DFT results

| crystal | space group | theory | remark | net spin moment [μB per atom] |
|---|---|---|---|---|
| CaCu₄Al₂ | I4/mmm, no. 139 | DFT (r2SCAN) | - | 0.00 |
| Zr₂Fe₃Ni₄ | C2/m, no. 12 | DFT (r2SCAN) | the magnetic order is undecided | 0.86 |
| MgAl₈ | I4/mmm, no. 139 | r2SCAN+rVV10 | - | 0.00 |
| KIn₄Cl₅ | Immm, no. 71 | hybrid DFT (HSE06) | - | 0.00 |
| CuScTi9N9 | P-1 | DFT (r2SCAN) | - | 0.00 |
| Rb₂Ca₆Si₄O₁₅ | P2/c, no. 13 | DFT (r2SCAN) | - | 0.00 |
| pyrite-type zinc diselenide | - | hybrid DFT (HSE06) | - | 0.00 |
| monoclinic magnesium tungstate | - | r2SCAN+U | - | 0.00 |
| palladium silicide | I4/mmm, no. 139 | DFT (r2SCAN) | - | 0.00 |
| Cu₂Al₂TeS₃ | C2, no. 5 | DFT (r2SCAN) | - | 0.00 |
| thallium(I) orthovanadate | Imm2, no. 44 | DFT (r2SCAN) | - | 0.00 |
| calcium nitride fluoride | R3̄m, no. 166 | hybrid DFT (HSE06) | - | 0.00 |
| MgZr4N5 | I4/m | r2SCAN+rVV10 | - | 0.00 |
| Mg3Te2Se | Cc | DFT (r2SCAN) | - | 0.00 |
| KPN2 | I-42d | r2SCAN+rVV10 | - | 0.00 |
| BaPd₂Ge | Pmmn, no. 59 | DFT (r2SCAN) | - | 0.00 |
| Sc₂AgAl | P4/mmm, no. 123 | r2SCAN+rVV10 | - | 0.00 |
| Th₄C₂O | R3̄m, no. 166 | DFT (r2SCAN) | - | 0.00 |
| ZrTa2C3 | P-3m1 | DFT (r2SCAN) | - | 0.00 |
| PbBiO(PO4) | P-1 | DFT (r2SCAN) | - | 0.00 |
| NiTiF6 | R-3 | r2SCAN+rVV10 | - | 0.00 |
| ZnBiSb | C2/m, no. 12 | r2SCAN+rVV10 | - | 0.00 |
| BiAlSe₃ | Ama2, no. 40 | HSE06+D3 | - | 0.00 |
| Ir₃Al₅ | C2/c, no. 15 | DFT (r2SCAN) | - | 0.00 |